HISS gives TiSn4Se10 [C2/m] a calculated band gap of 1.00 eV.
DFT-LDA gives the point defect Si<sub>Ge</sub> (q = 0) in GeSi<sub>5</sub> [P6<sub>3</sub>mc] (48-site supercell) a calculated maximum gap around the Fermi energy of 0.493 eV and a calculated HOMO-LUMO energy gap ΔE<sub>HL</sub> of 0.493 eV.
DFT-LDA gives a neutral N vacancy (next to 1 Mo and 5 Ta) in Ta2MoAlN2 [P21/m] (24-atom cell, from the pure elements) (remark: doubtful: it includes the strain energy of another functional's geometry) an energy of formation of 3.68 eV.
HSEsol predicts that a (100)-oriented IrSbAs surface [P2<sub>1</sub>/c] (film 11.6 angstroms in thickness) has a VBM depth below vacuum of 5.04 eV.
HISS predicts that an atomically thin sheet of NbTe<sub>2</sub> (niobium ditelluride) [P6<sub>3</sub>/mmc] (thickness 1 layer) has a mean density of states in a window of roughly ±0.2 eV centred on E<sub>F</sub> of 0.622 states/eV per atom.
r2SCAN-L gives the point defect Re<sub>Zn</sub> in LiNbO3-type zinc metastannate [R3c] (1-in-8 replacement) (remark: doubtful: it includes the strain energy of another functional's geometry) a substitution energy E<sub>sub</sub> of 3.59 eV.
r2SCAN+D3(BJ) gives the point defect As<sub>S</sub> (site 1 of 4) in hexagonal ZIS [P-3m1] (1-in-24 replacement) (remark: doubtful: the cells may differ in a second way, such as a distortion that only some of them made, so their differences needn't come from the stated change) a calculated maximum gap around the Fermi energy of 0.350 eV. Experimentally, undoped ZnIn2S4 (phase not stated) has a band gap of 2.6 eV (single crystal, photoelectric measurements).
r2SCAN+rVV10 gives Zr2Pt2Te2SSe5 [Pm] an average bond length from S to its 3 closest atoms of 2.423 Å and an average bond length from Te to its 3 closest atoms of 2.780 Å.